Calculated properties

CaPd2Ge2 (I4/mmm) | r²SCAN, with independent particles | film extinction coefficient at 365 nm 1.93 | refractive index n of the film at 365 nm 2.05
NaCu2O2 (Pnma, orthorhombic) | r²SCAN with the gap of HSE06, with independent particles | film extinction coefficient at 365 nm 0.44 | refractive index n of the film at 365 nm 2.60
BaCaZr2O6 (Imm2, orthorhombic) | r²SCAN with the gap of HSE06, with independent particles | film extinction coefficient at 365 nm 0.00 | refractive index n of the film at 365 nm 2.13
barium monosilicide (Cmcm, orthorhombic) | r²SCAN, with independent particles | film extinction coefficient at 365 nm 2.42 | refractive index n of the film at 365 nm 2.85